Calculated properties

PaYRb2Se4 (P2/m)
functional: r²SCAN+rVV10
average partial charge on rubidium by Bader partitioning: 0.78 e
average partial charge on yttrium by Bader partitioning: 1.94 e
average partial charge on protactinium by Bader partitioning: 1.92 e
average partial charge on selenium by Bader partitioning: -1.35 e

K2BeC4O8 (Pnma)
functional: r²SCAN
average partial charge on potassium by Bader partitioning: 0.90 e
average partial charge on beryllium by Bader partitioning: 1.75 e
average partial charge on carbon by Bader partitioning: 1.75 e
average partial charge on oxygen by Bader partitioning: -1.32 e

Sm3OsO7 (Cmcm)
functional: r²SCAN
average partial charge on samarium by Bader partitioning: 2.21 e
average partial charge on osmium by Bader partitioning: 2.35 e
average partial charge on oxygen by Bader partitioning: -1.28 e

RhNi2Se4 (Imma)
functional: r²SCAN
average partial charge on nickel by Bader partitioning: 0.46 e
average partial charge on rhodium by Bader partitioning: 0.32 e
average partial charge on selenium by Bader partitioning: -0.31 e

LiSiB6 (Cmce)
functional: r²SCAN
average partial charge on lithium by Bader partitioning: 0.88 e
average partial charge on silicon by Bader partitioning: 1.98 e
average partial charge on boron by Bader partitioning: -0.48 e

NbEu3O6 (P21/c)
functional: r²SCAN
average partial charge on europium by Bader partitioning: 1.77 e
average partial charge on niobium by Bader partitioning: 2.83 e
average partial charge on oxygen by Bader partitioning: -1.36 e

AgHfGe (I4/mmm)
functional: r²SCAN
average partial charge on hafnium by Bader partitioning: 1.54 e
average partial charge on silver by Bader partitioning: -0.25 e
average partial charge on germanium by Bader partitioning: -1.28 e

Hg6TlSe4Br5 (I4/m)
functional: r²SCAN+rVV10
average partial charge on thallium by Bader partitioning: 0.72 e
average partial charge on mercury by Bader partitioning: 0.52 e
average partial charge on selenium by Bader partitioning: -0.21 e
average partial charge on bromine by Bader partitioning: -0.60 e

Ga4PdRuSc2 (Amm2)
functional: r²SCAN
average partial charge on scandium by Bader partitioning: 1.59 e
average partial charge on ruthenium by Bader partitioning: -1.25 e
average partial charge on palladium by Bader partitioning: -1.21 e
average partial charge on gallium by Bader partitioning: -0.18 e

Ta2CaO6 (Fm-3m)
functional: r²SCAN
average partial charge on calcium by Bader partitioning: 1.67 e
average partial charge on tantalum by Bader partitioning: 3.07 e
average partial charge on oxygen by Bader partitioning: -1.30 e

IrRb2CsBr6 (Pmmn)
functional: r²SCAN+rVV10
average partial charge on cesium by Bader partitioning: 0.85 e
average partial charge on rubidium by Bader partitioning: 0.86 e
average partial charge on iridium by Bader partitioning: 0.72 e
average partial charge on bromine by Bader partitioning: -0.55 e

Na2MnPO4F (P21/c)
functional: r²SCAN+U
average partial charge on sodium by Bader partitioning: 0.89 e
average partial charge on manganese by Bader partitioning: 1.60 e
average partial charge on phosphorus by Bader partitioning: 3.87 e
average partial charge on oxygen by Bader partitioning: -1.60 e
average partial charge on fluorine by Bader partitioning: -0.86 e